Calculated properties

compound	system	functional	ZPE correction to the reaction energy, separated reactants → separated products [eV]
hydroxylated monoclinic HfO<sub>2</sub>(-111) surface with terminal and bridging OH densities of 2.3 and 2.3 nm⁻², respectively	reaction O-HfCl3* + OH → O-HfCl2(OH)* + Cl (ligand's substitution by a radical; following O-H* + HfCl4 → O-HfCl3* + HCl; the grafted Hf is bonded to two O and one OH of the surface), 1.31 nm² surface cell	r2SCAN+rVV10	0.13